Calculated properties

interstitial C near the interface of nitrided SiO2 on the polar faces of 4H-SiC, 0.6 Å into the amorphous SiO2 from interface 2, the C face, (000-1), of 4H-SiC against nitrided SiO2, bonded to 2 C at charge +2, bonded to 1 C + 3 Si at charge -2 by r²SCAN (remark: one site in one model; one charge is only metastable; includes a wider rearrangement of the stack; its depth differs with its charge; the same calculation in HSE06 missed its lab check) => ε(-1/-2) − E_VBM, 4H-SiC 3.96 eV
Ni on the Si site at the (114)[11̄0] symmetric tilt grain boundary in C11b WSi₂, 0.82 nm² per solute atom by RPBE (remark: not checked against measurements; the fracture surfaces are metastable) => Rice-Wang strengthening energy per solute atom (positive = strengthening, negative = embrittling), solute in its most stable site on either fracture surface 1.27 eV
amorphous SiO₂ terminated with 2.1 OSiMe3 and 2.1 OH per nm², C atom (in C4H13HfO4; bonded to 3 H and O; C-O 1.40 Å; one of 3 alike) of reacted Hf(OMe)4 (turned into C4H13HfO4 (with H from the slab, on O)), adsorption density 0.69 nm⁻² by HSE06 ΔSCF on r2SCAN+rVV10 geometries (remark: its lab check passed, but had no case like this; one small patch, and a learned potential made the glass; the surface is metastable, as it has a lower form; other products may be lower) => EB(C 1s) (adsorbate-free surface E_vac = 0, calibrated to one experimental line) 290.63 eV
Ag [Fm-3m], in tension along [100], other stresses relaxed by RPBE (remark: not checked against measurements; in r2SCAN an instability sets in before the peak) => engineering strain at the peak of the tensile stress–strain curve 32.5 %
reactant complex of the gas-phase abstraction Ru(MeCp)2 + Cl → Ru(cyclo[C(CH2)CHCHCHCH])(MeCp) + HCl, doublet spin state by ωB97X-D3(BJ) => r(C–H) of the scissile bond 1.10 Å, Mayer bond order of the C–H bond broken in the reaction 0.94, r_Cl–H (bond formed during the reaction) 2.76 Å, MBO(Cl–H) for the bond formed during the reaction 0.03
ligand-exchange pathway from GaF₃ + SiCl(CH₃)₃ to GaClF₂ + SiF(CH₃)₃ in the gas phase by ωB97M-V//ωB97X-D3(BJ) (remark: not checked against measurements) => reaction enthalpy ΔHr (298 K) -74.2 kJ mol⁻¹, free enthalpy of reaction ΔrG at 100 °C and 1 bar -77.9 kJ mol⁻¹, free enthalpy of reaction ΔrG at 200 °C and 1 bar -78.9 kJ mol⁻¹, free enthalpy of reaction ΔrG at 300 °C and 1 bar -79.7 kJ mol⁻¹, free enthalpy of reaction ΔrG at 400 °C and 1 bar -80.6 kJ mol⁻¹
CuAl2 [I4/mcm], free-standing 3.11 nm thick (110) film, 29 atomic layers, both faces Al-terminated and cut 1.35 Å above the next Al layer, with 4.9 H atoms/nm² adsorbed in an ordered layer on the top face, 300 K, current along [001] by r²SCAN (remark: not checked against measurements) => width-normalised Sharvin conductance GSh/W 28.6 G₀/nm, ballistic Landauer conductance per cross-sectional area G/A 0.714 ×10¹⁵ S/m², specific ballistic conductance (G/A) divided by its bulk value 0.640, (σ/τ)/(σ/τ)_bulk at equal constant τ 0.518, ballistic conductance relative to the clean film along the same crystal direction 0.811
clean bixbyite In₂O₃(111) surface, surface In atom (bonded to 5 O, and to O of the adsorbate; 0.9 Å below the adsorbate-free surface's top heavy atom) beside intact adsorbed iPrOH, adsorption density 0.56 nm⁻² by r2SCAN+rVV10 => shortest In-O bond distance 2.15 Å, d_max(In–O) 2.18 Å, d(In–O_ads) 2.39 Å